Simulation summary

Task: estimate the r²SCAN result for MoAuAl$_2$ [P4/mmm].
Answer: net magnetic moment μ 0.00 Bohr magnetons per atom